First-principles data

GaN, at p = 8 GPa / GW (G0W0 from PBE) / computed smallest valence-to-conduction band gap at the same k-point: 3.406 eV; vs measured: GaN (hexagonal, P63mc) at ambient pressure: band gap 3.4 eV
TiHfSi (No. 160) / r²SCAN+D3(BJ) / formation enthalpy: -0.23 eV/atom